Calculated properties

Formula & Symmetry & Case & Method & Result \\
\hline
Li2TaAsO6 & R3 & - & GGA-PBE & formation energy from the elements -2.07 eV per atom \\
KLaHfTiO6 & No. 216 & 12 GPa & optB88-vdW & computed direct gap Eg,dir 2.597 eV \\